Simulation summary

optB86b-vdW run on beta-WSi₂, Fᵢ⁰ center, tungsten-rich, 27 atoms/cell (remark: doubtful: it includes the strain energy of another functional's geometry) finished: E_form = 2.7 eV
RPBE run on ordered W₀.₅Mo₀.₅ [Cmme], Hᵢ⁰ center, molybdenum-rich, 36 atoms/cell (remark: doubtful: it includes the strain energy of another functional's geometry) finished: E_form = 0.9 eV
EAM (force field) run on hcp Ru [P63/mmc], neutral Ru vacancy, 36-atom cell, from the pure elements finished: E_form = 2.2 eV
optB86b-vdW run on ordered Mg₀.₅Zn₀.₅F₂ [Cmmm], Hᵢ⁰ center, biaxial ε∥ = -2% on (001) ≡ {001}_tet, 24 atoms/cell, μi from the pure elements (remark: doubtful: it includes the strain energy of another functional's geometry) finished: E_form = 2.9 eV
PET-OMat-S (machine-learned potential) run on ordered Ga₀.₅Al₀.₅As₀.₂₅Sb₀.₇₅ [Pm], Ga_Sb⁰ center (site 1 of 3), 32-atom host supercell, chemical potentials taken from the elemental phases finished: E_form = 1.5 eV
DFT (LDA) run on SnSi₅C₆ [P3m1], V_Si⁰ center (site 3 of 5), 36-atom host supercell, chemical potentials taken from the elemental phases (remark: doubtful: it includes the strain energy of another functional's geometry) finished: E_form = 7.8 eV
DFT-PBEsol run on CaPbTi₂O₆ [Pmm2], V_O⁰ center (site 4 of 4), 30-atom host supercell, chemical potentials taken from the elemental phases finished: E_form = 4.9 eV
DFT-PBE run on ScZnInO4 [R3m], neutral Sc-on-In antisite, 28-atom cell, from the pure elements finished: E_form = -4.5 eV
PBE+D3 run on Ga2AlSb3 [P3m1], neutral Ga interstitial, 24-atom cell, from the pure elements (remark: doubtful: it includes the strain energy of another functional's geometry) finished: E_form = 1.2 eV
SCAN run on TiTaAl₆ [P4/mmm], V_Ti⁰ center, 32-atom host supercell, chemical potentials taken from the elemental phases (remark: doubtful: it includes the strain energy of another functional's geometry) finished: E_form = 2.7 eV
PET-OMAD-S (machine-learned potential) run on ordered Mo₃Ga₀.₅Al₀.₅ [Pm3̄], V_Al⁰ center, 32-atom host supercell, chemical potentials taken from the elemental phases finished: E_form = 4.0 eV
PET-OMAD-S (machine-learned potential) run on Bi₂O₂Se [I4/mmm], Hᵢ⁰ center, 25-atom host supercell, chemical potentials taken from the elemental phases finished: E_form = 0.6 eV
SevenNet-l3i5 (machine-learned potential) run on ordered Hf₀.₅Ti₀.₅GeO₄ [Immm], V_O⁰ center (next to 2 Ge and 1 Ti), 36-atom host supercell, chemical potentials taken from the elemental phases finished: E_form = 3.9 eV
DFT-PBEsol run on ordered Cd₀.₂₅Hg₀.₂₅Zn₀.₅S [P3m1], V_Hg⁰ center, 32-atom host supercell, chemical potentials taken from the elemental phases (remark: doubtful) finished: E_form = 2.3 eV
PBE+D3(BJ) run on Sb2AsS2 [C2/m], neutral S-on-As antisite, 30-atom cell, from the pure elements finished: E_form = -0.1 eV
DFT-r2SCAN run on ordered W₀.₃₇₅Mo₀.₆₂₅ [Pmmm], V_Mo⁰ center (site 2 of 4), tungsten-rich, 32 atoms/cell (remark: doubtful: it includes the strain energy of another functional's geometry) finished: E_form = 3.6 eV
DFT-r2SCAN run on LaZnPO [Pmmn], Oᵢ⁰ center, +0.5% biaxial epitaxial strain on (100) (ordered-phase indexing), 32-atom simulation cell, elemental phases as reference (remark: doubtful: it includes the strain energy of another functional's geometry) finished: E_form = -2.2 eV
r²SCAN+rVV10 run on ZnZr2 [I4/mmm], neutral Zr vacancy, 27-atom cell, Zn-rich (remark: doubtful: it includes the strain energy of another functional's geometry) finished: E_form = 1.4 eV
WC run on MgZn2S2Se [P3m1], neutral Mg interstitial, 24-atom cell, from the pure elements (remark: doubtful: it includes the strain energy of another functional's geometry) finished: E_form = 1.6 eV
DFT-r2SCAN run on Cr₂GaC MAX phase [P6₃/mmc], V_C⁰ center, 32-atom host supercell, chemical potentials taken from the elemental phases (remark: doubtful: it includes the strain energy of another functional's geometry) finished: E_form = 0.8 eV
PET-OMat-S+D3(BJ) (machine-learned potential) run on Hg2ZnS2Se [P3m1], neutral Se vacancy, 24-atom cell, from the pure elements finished: E_form = 1.1 eV
MACE-MPA-0 (machine-learned potential) run on ordered CdS₀.₄Se₀.₂Te₀.₄ [Cm], V_S⁰ center (site 2 of 2), 30-atom host supercell, chemical potentials taken from the elemental phases finished: E_form = 2.3 eV
DFT (LDA) run on SrCu₂Ge₂ [I4/mmm], V_Cu⁰ center, 25-atom host supercell, chemical potentials taken from the elemental phases (remark: doubtful: it includes the strain energy of another functional's geometry) finished: E_form = 0.9 eV
SevenNet-l3i5 (machine-learned potential) run on ordered Mg₀.₇₅Zn₀.₂₅O [R3̄m], V_Mg⁰ center (site 1 of 2), 32-atom host supercell, chemical potentials taken from the elemental phases finished: E_form = 7.1 eV
DFT-PBE run on MnB₂ [P6/mmm], V_B⁰ center, boron-rich, 24 atoms/cell (remark: not the ground state) finished: E_form = 0.4 eV
DFT-PBEsol run on K3ZnH5 [I4/mcm], neutral Zn vacancy, 36-atom cell, from the pure elements finished: E_form = 3.2 eV
LAK run on La₂BiO₂ [I4/mmm], V_Bi⁰ center, 25-atom host supercell, chemical potentials taken from the elemental phases (remark: doubtful: it includes the strain energy of another functional's geometry) finished: E_form = 1.2 eV
MACE-MPA-0 (machine-learned potential) run on Al4AsP3 [P-43m], neutral Al-on-P antisite, 32-atom cell, from the pure elements finished: E_form = 3.0 eV
WC run on CaF2 [I4/mmm], neutral Cu interstitial, under +1% of biaxial strain in the (001) plane, 24-atom cell, Ca-rich (remark: doubtful: it includes the strain energy of another functional's geometry) finished: E_form = 4.9 eV
SevenNet-l3i5 (machine-learned potential) run on RuNi₃Si₈ [Cmmm], Niᵢ⁰ center, 24-atom host supercell, chemical potentials taken from the elemental phases (remark: doubtful: it relaxed to a cell whose proportions differ from the given one's by over 8%) finished: E_form = 0.0 eV
DFT-PBE run on KTlI₂ [P4/mmm], Cuᵢ⁰ center, 32-atom host supercell, chemical potentials taken from the elemental phases finished: E_form = 2.1 eV
SevenNet-l3i5 (machine-learned potential) run on BaScO2I [Cmcm], neutral I vacancy, 30-atom cell, from the pure elements finished: E_form = 2.0 eV